the aqueous cleavage of the Si-O bond of SiH3-OH by HF, 3 further explicit waters, etchant at 1 mol/L, associative path
functional: DLPNO-CCSD(T)/CBS//B3LYP-D4 plus ωB97M-V/SMD solvation
remark: this method missed its lab check; the change with temperature is unreliable
log10 of the reaction rate per bond in 1/s from the Eyring equation at 80 °C with 1 M etchant: 1.8

Si-O bond-breaking step in wet etching of low-k SiCOH (modeled by the Si(CH3)2(OH)-OSiH3 cluster) by aqueous HF2⁻, 3 additional explicit water molecules, 1 M etchant, associative mechanism
functional: LC-ωPBE-D3(BJ)/SMD//B3LYP-D4
remark: this method missed its lab check; the change with temperature is unreliable
log10 of the reaction rate per bond in 1/s from the Eyring equation at 80 °C with 1 M etchant: 0.0

the aqueous cleavage of the Zn-O bond of Zn(OH)(H2O)2-OGa(OH)2(H2O) (a cluster model of an oxide of In, Ga, Zn or Sn, such as IGZO or ITO) by H3PO4, 3 further explicit waters, etchant at 1 mol/L, a path on which the metal first binds the new group
functional: LC-ωPBE-D3(BJ)/SMD//B3LYP-D4
remark: this method missed its lab check; the change with temperature is unreliable; the metal has fewer neighbors than in many solids, so may react far more easily than its film; the metal may hold too few waters; ωB97M-V's barriers on metals are below measured ones; forms with a further bridge, which can be much lower, were left out
log10 of the reaction rate per bond in 1/s from the Eyring equation at 80 °C with 1 M etchant: 10.9
log10 of the reaction rate per bond in 1/s from the Eyring equation at 160 °C with 1 M etchant: 11.2

Si-O bond-breaking step in wet etching of low-k SiCOH (modeled by the Si(CH3)(OH)2-OH cluster) by aqueous HF2⁻, 3 additional explicit water molecules, 1 M etchant, associative mechanism
functional: PBE0-D3(BJ)/SMD//B3LYP-D4
remark: this method missed its lab check; the change with temperature is unreliable
log10 of the reaction rate per bond in 1/s from the Eyring equation at 80 °C with 1 M etchant: 1.2

oxidation of the Si–Ge linkage in the SiGe model compound SiH(GeH3)2–GeH3 with AcOOH in H2O, stepwise oxidative pathway, 1 M etchant, 3 added explicit waters
functional: PBE0-D3(BJ)/SMD//B3LYP-D4
remark: this method missed its lab check; the change with temperature is unreliable; ωB97M-V's barriers for Ge and SiGe are far above those from measured etch rates
log10 of the reaction rate per bond in 1/s from the Eyring equation at 80 °C with 1 M etchant: -4.5

the aqueous cleavage of the Si-Si bond of Si(OSiH3)2(SiH3)-SiH3 (a cluster model of silicon under its native oxide) by HF2⁻, 3 further explicit waters, etchant at 1 mol/L, associative path
functional: ωB97M-V/C-PCM//B3LYP-D4
remark: this method missed its lab check; the change with temperature is unreliable; B3LYP-D4 and ωB97M-V disagree, so the saddle may be misplaced
log10 of the reaction rate per bond in 1/s from the Eyring equation at 80 °C with 1 M etchant: 2.2

Si–Si scission by aqueous NH4⁺/HF2⁻ in SiH2(SiH3)-SiH3 (Si cluster model), 3 extra explicit H2O, [preassociated etchant] = 1 M, associative mechanism
functional: ωB97M-V/C-PCM//B3LYP-D4
remark: this method missed its lab check; the change with temperature is unreliable
log10 of the pseudo-first-order Eyring rate constant per bond in s⁻¹ at 80 °C and 1 mol/L preassociated etchant: -3.9

OH⁻-mediated B–N bond scission in the SiBN model cluster B(OH)2-NHSiH3 in water, 3 additional explicit water molecules, 1 M etchant, associative mechanism
functional: LC-ωPBE-D3(BJ)/SMD//B3LYP-D4
remark: this method missed its lab check; the change with temperature is unreliable
log10 of the reaction rate per bond in 1/s from the Eyring equation at 80 °C with 1 M etchant: 2.3

oxidation of the Ge–Si linkage in the SiGe model compound GeH2(OH)–SiH3 with AcOOH in H2O, stepwise oxidative pathway, 1 M etchant, 3 added explicit waters
functional: PBE0-D3(BJ)/SMD//B3LYP-D4
remark: this method missed its lab check; the change with temperature is unreliable; ωB97M-V's barriers for Ge and SiGe are far above those from measured etch rates
log10 of the reaction rate per bond in 1/s from the Eyring equation at 80 °C with 1 M etchant: 0.4

the aqueous cleavage of the Si-N bond of Si(CH3)(OH)2-NHSiH3 (a cluster model of SiCN) by H3PO4, 3 further explicit waters, etchant at 1 mol/L, associative path
functional: PBE0-D3(BJ)/SMD//B3LYP-D4
remark: this method missed its lab check; the change with temperature is unreliable; ωB97M-V's Si-N barriers are far below those from measured etch rates
log10 of the reaction rate per bond in 1/s from the Eyring equation at 80 °C with 1 M etchant: 4.8
log10 of the reaction rate per bond in 1/s from the Eyring equation at 160 °C with 1 M etchant: 4.2

the aqueous cleavage of the Ga-N bond of [Ga(OH)3-NH2]⁻ (a cluster model of GaN in an alkali) by HF, 3 further explicit waters, etchant at 1 mol/L, a path on which the metal first binds the new group
functional: LC-ωPBE-D3(BJ)/SMD//B3LYP-D4
remark: this method missed its lab check; the change with temperature is unreliable; the metal has fewer neighbors than in many solids, so may react far more easily than its film; the metal may hold too few waters; ωB97M-V's barriers on metals are below measured ones
log10 of the reaction rate per bond in 1/s from the Eyring equation at 80 °C with 1 M etchant: 10.3

Si–O bond cleavage in Si(CH3)3-OSi(OH)3 (silylated oxide or low-k film cluster model) by NH2O⁻ in aqueous solution, 3 additional explicit water molecules, 1 M etchant, associative mechanism
functional: ωB97M-V/C-PCM//B3LYP-D4
remark: this method missed its lab check; the change with temperature is unreliable
log10 of the reaction rate per bond in 1/s from the Eyring equation at 80 °C with 1 M etchant: -2.7

the aqueous cleavage of the Si-Si bond of Si(OH)3-SiH2OH (a cluster model of silicon) by F⁻, 3 further explicit waters, etchant at 1 mol/L, associative path
functional: PBE0-D3(BJ)/SMD//B3LYP-D4
remark: this method missed its lab check; the change with temperature is unreliable; a lower path may exist
log10 of the reaction rate per bond in 1/s from the Eyring equation at 80 °C with 1 M etchant: 1.9

breaking of the Ge-Ge bond by HF in aqueous solution (SiGe modeled as the cluster Ge(GeH3)(SiH3)(OH)-GeH3), 1 M etchant, +3 explicit H2O, direct reaction, no adduct formed
functional: LC-ωPBE-D3(BJ)/SMD//B3LYP-D4
remark: this method missed its lab check; the change with temperature is unreliable; ωB97M-V's barriers for Ge and SiGe are far above those from measured etch rates
log10 of the reaction rate per bond in 1/s from the Eyring equation at 80 °C with 1 M etchant: -10.3

Si(NH2)2(OH)-NHSiH3 + 2 HF reaction in water (Si–N cleavage, silicon nitride cluster model), 3 extra explicit H2O, [preassociated etchant] = 1 M, associative mechanism
functional: r2SCAN-D4/SMD//B3LYP-D4
remark: this method missed its lab check; the change with temperature is unreliable; probably overstates the barrier, as another protonated group would leave first; ωB97M-V's Si-N barriers are far below those from measured etch rates
log10 of the pseudo-first-order Eyring rate constant per bond in s⁻¹ at 80 °C and 1 mol/L preassociated etchant: 5.4

the aqueous cleavage of the Ge-Ge bond of GeH2(GeH3)-GeH3 (a cluster model of germanium) by HF with H3O⁺, 3 further explicit waters, etchant at 1 mol/L, its parts already together, direct path with no adduct
functional: PBE0-D3(BJ)/SMD//B3LYP-D4
remark: this method missed its lab check; the change with temperature is unreliable; ωB97M-V's barriers for Ge and SiGe are far above those from measured etch rates
log10 of the pseudo-first-order Eyring rate constant per bond in s⁻¹ at 80 °C and 1 mol/L preassociated etchant: -15.0